Computed values

GaAlZn₂Ag₂Se₆ (P1) was studied in DFT-LDA (remark: doubtful: it includes the strain energy of another functional's geometry), where its ΔH_mix relative to AgZnGaSe₃ (Cm) and AgZnAlSe₃ (Cm) equals 0.717 meV/atom.